Simulation summary

BN [F-43m], Zn on B's site, in its lowest form at each charge by r2SCAN (remark: not checked against measurements) => defect relaxation volume for q = 0 9.5 Å³, strain derivative of the formation energy in charge state 0 under tensile biaxial strain in the (001) plane -365 meV/%, strain derivative of the defect formation energy for uniaxial stress along [110] (tensile strain positive), charge state 0, minimum over defect orientations -184 meV/%, strain derivative of the defect formation energy for uniaxial stress along [110] (tensile strain positive), charge state 0, maximum over defect orientations -184 meV/%
α-alumina [R3̄c], N dopant on an O site next to a Cu interstitial defect, most stable configuration of each charge state by r2SCAN (remark: not checked against measurements) => defect relaxation volume in charge state +2 at E_F = E_VBM 13.4 Å³, defect relaxation volume in charge state +2 at E_F = E_CBM 29.3 Å³